[DFT-r2SCAN] Be3HgS4 in P-43m, No. 215: ν_VRH = 0.295, polycrystalline longitudinal sound velocity = 5.681 km/s, polycrystalline transverse sound velocity = 3.066 km/s, elastic Debye temperature θ_D = 396.0 K
[DFT-PBEsol] TiCu5 in F-43m, No. 216: ν_VRH = 0.311, polycrystalline longitudinal sound velocity = 5.569 km/s, polycrystalline transverse sound velocity = 2.915 km/s, elastic Debye temperature θ_D = 420.1 K
[DFT-r2SCAN] Mo6CoRh in Pm-3, No. 200: ν_VRH = 0.322, polycrystalline longitudinal sound velocity = 6.335 km/s, polycrystalline transverse sound velocity = 3.245 km/s, elastic Debye temperature θ_D = 439.7 K
[WC] V3Te in Pm-3n, No. 223: ν_VRH = 0.272, polycrystalline longitudinal sound velocity = 6.362 km/s, polycrystalline transverse sound velocity = 3.561 km/s, elastic Debye temperature θ_D = 483.0 K
[DFT-PBEsol] CaCuBi in F-43m: ν_VRH = 0.242, polycrystalline longitudinal sound velocity = 3.708 km/s, polycrystalline transverse sound velocity = 2.164 km/s, elastic Debye temperature θ_D = 248.7 K
[DFT-r2SCAN] Ni3Fe3Cu2 in Cmmm, No. 65: ν_VRH = 0.317, polycrystalline longitudinal sound velocity = 5.793 km/s, polycrystalline transverse sound velocity = 3.001 km/s, elastic Debye temperature θ_D = 445.9 K
[PET-OMAD-S (machine-learned potential)] CsRbNbVN4 in F-43m, No. 216: ν_VRH = 0.368, polycrystalline longitudinal sound velocity = 5.703 km/s, polycrystalline transverse sound velocity = 2.609 km/s, elastic Debye temperature θ_D = 325.0 K
[DFT-PBEsol] Cu6InO8 in Fm-3m: ν_VRH = 0.375
[DFT-r2SCAN] Fe2CoNi5 in Cmmm, No. 65: ν_VRH = 0.281, polycrystalline longitudinal sound velocity = 6.346 km/s, polycrystalline transverse sound velocity = 3.504 km/s, elastic Debye temperature θ_D = 525.0 K
[DFT-r2SCAN] Ba2TiRuO6 in Fm-3m, No. 225: ν_VRH = 0.260, polycrystalline longitudinal sound velocity = 6.921 km/s, polycrystalline transverse sound velocity = 3.944 km/s, elastic Debye temperature θ_D = 558.3 K
[DFT-r2SCAN] Pd3In in Pm-3m: ν_VRH = 0.385, polycrystalline longitudinal sound velocity = 4.384 km/s, polycrystalline transverse sound velocity = 1.897 km/s, elastic Debye temperature θ_D = 252.9 K
[DFT-PBEsol] Ti3Cu2O in P4_132, No. 213: ν_VRH = 0.281
[DFT-PBEsol] Mo3Cu in Pm-3n: ν_VRH = 0.315, polycrystalline longitudinal sound velocity = 6.300 km/s, polycrystalline transverse sound velocity = 3.272 km/s, elastic Debye temperature θ_D = 449.2 K
[PET-MAD-S 1.6 (machine-learned potential)] YLuCl6 in Fm-3m, No. 225: ν_VRH = 0.303, polycrystalline longitudinal sound velocity = 4.689 km/s, polycrystalline transverse sound velocity = 2.495 km/s, elastic Debye temperature θ_D = 252.1 K
[DFT-r2SCAN] Nb6CoRh in Pm-3, No. 200: ν_VRH = 0.309, polycrystalline longitudinal sound velocity = 6.044 km/s, polycrystalline transverse sound velocity = 3.176 km/s, elastic Debye temperature θ_D = 414.4 K
[DFT-PBEsol] In2CrAlO6 in R3, No. 146: ν_VRH = 0.286, polycrystalline longitudinal sound velocity = 6.953 km/s, polycrystalline transverse sound velocity = 3.806 km/s, elastic Debye temperature θ_D = 576.2 K
[DFT-r2SCAN] titanium(III) nitride (TiN): ν_VRH = 0.226, polycrystalline longitudinal sound velocity = 10.19 km/s, polycrystalline transverse sound velocity = 6.068 km/s, elastic Debye temperature θ_D = 943.5 K [measured: Poisson's ratio 0.25, longitudinal speed of sound 9.4 km/s (Brillouin scattering), transverse speed of sound 5.72 km/s (Brillouin scattering), Debye temperature 636 K (B1, calorimetric, computed per mole of metal atoms only, low-temperature specific heat)]
[DFT-PBEsol] In3S4 in Fd-3m, No. 227: ν_VRH = 0.429, polycrystalline longitudinal sound velocity = 3.961 km/s, polycrystalline transverse sound velocity = 1.398 km/s, elastic Debye temperature θ_D = 164.7 K
[DFT-PBEsol] Co4Ni5Pt in Amm2, No. 38 (remark: doubtful: it relaxed to a cell whose proportions differ from the given one's by over 8%): ν_VRH = 0.287, polycrystalline longitudinal sound velocity = 5.994 km/s, polycrystalline transverse sound velocity = 3.275 km/s, elastic Debye temperature θ_D = 490.0 K
[DFT-HSE06] Ba2YSnO6 in Fm-3m, No. 225: ν_VRH = 0.296
[DFT-PBEsol] Fe5Ge3 in Im-3m, No. 229: ν_VRH = 0.319, polycrystalline longitudinal sound velocity = 6.228 km/s, polycrystalline transverse sound velocity = 3.209 km/s, elastic Debye temperature θ_D = 477.6 K
[DFT-r2SCAN] TiFe2Zn20 in Fd-3m, No. 227: ν_VRH = 0.262, polycrystalline longitudinal sound velocity = 5.121 km/s, polycrystalline transverse sound velocity = 2.910 km/s, elastic Debye temperature θ_D = 401.2 K
[rVV10] chromium selenide bromide (CrSeBr) in P3m1, No. 156: ν_VRH = 0.276
[DFT-PBEsol] Cs2MnBr6 in Fm-3m: ν_VRH = 0.264, polycrystalline longitudinal sound velocity = 2.087 km/s, polycrystalline transverse sound velocity = 1.181 km/s, elastic Debye temperature θ_D = 122.6 K
[DFT-PBEsol] CoIn4 in Pm-3m, No. 221: ν_VRH = 0.344
[DFT-PBEsol] Sc4Ge3 in I-43d, No. 220: ν_VRH = 0.243
[DFT-PBEsol] Rb2LaOsO6 in Fm-3m, No. 225: ν_VRH = 0.299, polycrystalline longitudinal sound velocity = 5.452 km/s, polycrystalline transverse sound velocity = 2.917 km/s, elastic Debye temperature θ_D = 389.2 K
[DFT-r2SCAN] pyrochlore indium pyrosilicate: ν_VRH = 0.316, polycrystalline longitudinal sound velocity = 8.068 km/s, polycrystalline transverse sound velocity = 4.181 km/s, elastic Debye temperature θ_D = 656.4 K